Simulation summary

[LAK on r2SCAN geometries] amorphous oxide of In and Ga in the atomic ratio 1:2, Ga atom (neighbours O at 1.87, 1.94, 1.99, 2.02 and 2.07 Å; nearest metal Ga at 2.86 Å; 1.95 Å from the defect) at an O vacancy with one H 2.5 Å away (charge 0; as H on metal; the missing O was bonded to 1 In and 3 Ga; the metals nearest to the vacant site are Ga at 1.8 Å, Ga at 2.0 Å, Ga at 2.3 Å, In at 2.6 Å and Ga at 3.2 Å) (remark: a learned potential made the glass; this form is never the stable one in HSE06): net s spin on the atom (in its PAW sphere) = 0.009 electrons, net p spin on the atom (in its PAW sphere) = 0.014 electrons, net d spin on the atom (in its PAW sphere) = 0.009 electrons
[r2SCAN + one-dimensional multiphonon theory with HSE06 coupling] AlN, Os_Al defect, total magnetic moment 0 μB for q = +1 and 1 μB for q = 0 (remark: from an extrapolated curve; other routes probably dominate; such values missed their lab check badly, and real capture can be far faster): direct multiphonon capture cross-section at 300 K (electron capture at charge +1) = 4.4e-19 cm²
[r2SCAN with semicore states] amorphous oxide of Ga and Zn in the atomic ratio 1:2, Zn atom (bonded to 4 O at 1.92 to 2.08 Å), undefected host, quenched structure no. 3 (remark: such values missed their lab check; a learned potential made the glass): quadrupole coupling C_Q of ⁶⁷Zn = 20.4 MHz
[transition-state theory on r2SCAN+rVV10] amorphous Y2Si2O7, one Ar atom, at one cell's bottleneck, in a ring of 4 Y, 2 Si and 6 O atoms, centred 1.83 Å from the nearest atom of the undisturbed glass, closest contact Ar to O 2.56 Å (remark: not checked against measurements; a learned potential made the glass; bonds of the glass change; one of the path's saddles is unconfirmed, so the barrier may be too low; uncertain by an order of magnitude or more; a real film may be far more permeable): log10 of the permeability in mol/(m s Pa) (that cell's, dilute gas, 25 °C) = -78.0, log10 of the permeability in mol/(m s Pa) (that cell's, dilute gas, 200 °C) = -54.4, log10 of the permeability in mol/(m s Pa) (that cell's, dilute gas, 400 °C) = -42.5, log10 of the permeability in mol/(m s Pa) (that cell's, dilute gas, 900 °C) = -30.4
[HSE06 ΔSCF on r2SCAN+rVV10 geometries] Si(100)-(2×1) with every dimer capped by one OH and one H, the OH groups aligned on one side of the row, O atom (in C4H12O4Ti; bonded to C and Ti, and to Si of the surface) of reacted Ti(OMe)4 (turned into C4H13O5Ti (with OH from the slab, on Si)), adsorbed at an areal density of 0.85/nm² (remark: not checked against measurements; the surface is metastable, as it has a lower form; other products may be lower): core-level O 1s binding-energy shift (relative to O bonded to C and Ti in gaseous Ti(OMe)4) = 0.12 eV
[HSE06] baddeleyite-type HfO2, (Sc_Hf + Sn_Hf) complex, charge 0, spin 1/2, about C1 symmetry, nucleus: O with 2 Hf at 2.14 to 2.23 Å and 1 Sc at 2.19 Å, with the most spin: isotropic ¹⁷O hyperfine coupling a = -44.7 MHz, axial ¹⁷O hyperfine coupling b (A∥ = a + 2b) = -122 MHz, quadrupole coupling eQVzz/h of ¹⁷O = -14.4 MHz, field-gradient asymmetry η = 0.09, net spin on the atom (in its Voronoi cell) = 0.827 electrons, net s spin on the atom (in its PAW sphere) = 0.012 electrons
[LDA + Kubo-Greenwood on PBEsol geometries] Ni3Al (space group Pm-3m, cubic), chemical (antisite) disorder, long-range order 0.90, with 1 for full order and 0 for random, initialized ferromagnetically, frozen ions, averaged over directions, 1/ρ = 1/ρ↑ + 1/ρ↓ (remark: not checked against measurements; spin mixing could raise it; spin-orbit coupling, which is left out, would probably raise it; functionals differ widely on it; any ferromagnetism of this host is weak, and may not be real): residual resistivity = 54.2 μΩ cm
[r2SCAN+rVV10] Sr/Hf co-substituted wurtzite GaN with cation-site fractions of 8.33% Sr and 8.33% Hf, stress-free, single Ga40Sr4Hf4N48 special quasirandom structure, collective polarization reversal through the hexagonal-BN-like intermediate: volume per cation site (at the transition state) = 23.94 Å³, c/a ratio (at the transition state) = 1.386, calculated band gap (at the transition state) = 1.5 eV
[DD-r2SCAN] 4H-SiC, (V_Si + H_i) complex, energetically preferred configuration in each charge state (remark: the spin is unsure; not checked against measurements): lowest principal value of the elastic dipole (positive if it expands the crystal) (charge -1, Fermi level at the valence band top) = 1.7 eV, middle principal value of the elastic dipole (positive if it expands the crystal) (charge -1, Fermi level at the valence band top) = 1.7 eV, highest principal value of the elastic dipole (positive if it expands the crystal) (charge -1, Fermi level at the valence band top) = 9.8 eV
[PBE0-D3(BJ)//ωB97X-D3(BJ)] gas-phase dissociative electron attachment e⁻ + S(OtBu)2 → S(OtBu)⁻ + OtBu (remark: not checked against measurements): thermochemical threshold energy at 0 K = 1.14 eV
[rev-vdW-DF2] Mg_3 on the (101) surface of α-cristobalite SiO2 bearing 4.9 F atoms per nm², lowest-energy structure found, unreacted with the surface (remark: the same calculation in r2SCAN+rVV10 missed its lab check; the flat form isn't level): binding energy per atom against isolated adatoms (positive if bound) = 0.08 eV, energy to detach one atom as an isolated adatom = 0.18 eV, energy per atom relative to the bulk metal = 1.16 eV, binding energy per atom against free atoms (positive if bound) = 0.21 eV
[HSE06 ΔSCF on r2SCAN geometries] HfZrO4 (space group Pc, monoclinic), (C_O + La_Hf) complex, polar orthorhombic phase, Hf and Zr in alternate (001) planes, charge +1, on the O site with 2 Hf at 2.12 to 2.24 Å and 2 Zr at 2.15 to 2.26 Å, atom: C with 2 O at 1.49 to 1.50 Å, 2 Zr at 2.16 to 2.36 Å, 1 Hf at 2.48 Å and 1 La at 2.77 Å, part of the defect (remark: such values missed their lab check): core-level C 1s binding-energy shift (relative to C on O's site at charge -2) = 5.79 eV
[HSE06 on r2SCAN+rVV10 geometries] tetragonal (P42/nmc) ZrO2 with Na on 6.25% of the cation sites and compensating vacancies on 4.69% of the O sites, stress-free, one quasi-random Zr30Na2O61 cell (remark: not checked against measurements): calculated band gap (counting any defect levels) = 5.5 eV
[HSE06 on r2SCAN+rVV10 geometries] wz-ZnO with a cation-site Cd concentration of 25%, film orientation (0001), -3% biaxial strain, single quasi-random Zn36Cd12O48 supercell, lowest unconstrained path located for switching 48 formula units: calculated band gap (at the transition state) = 1.9 eV
[r2SCAN] Ru (space group P6_3/mmc, hexagonal), pure shear stress on the (10-11) plane in the [-12-10] direction: strain energy (at 1.4% shear strain) = 1.7 meV/atom, strain energy (at 3.5% shear strain) = 10.3 meV/atom, strain energy (at 7% shear strain) = 40.9 meV/atom, strain energy (at 10.5% shear strain) = 89.4 meV/atom
[PBE0-D3(BJ) on r2SCAN+rVV10 geometries] amorphous ZnSnO3, one Ne atom, at one cell's bottleneck, in a ring of 2 Sn, 4 Zn and 6 O atoms, centred 1.44 Å from the nearest atom of the undisturbed glass, closest contact Ne to O 2.18 Å (remark: not checked against measurements; a learned potential made the glass; bonds of the glass change): barrier to permeation (highest point of the easiest path through the glass, relative to the free gas) = 2.80 eV